Within GGA-PBEsol, SnCd3Te4 (I-42m) is found to have a CBM effective mass of 0.24 m_e.
ordered Mg₀.₂₅Hg₀.₁₂₅Zn₀.₆₂₅Te (P3m1, #156) was studied in SG4, where its CBM effective mass equals 0.08 m_e.
Within DFT-LDA, Ga3Al4Sb7 (I-4m2) is found to have a CBM effective mass of 0.04 m_e.
Within r2SCAN meta-GGA, Be2SnGeP2As2 (C2) is found to have a CBM effective mass of 0.33 m_e.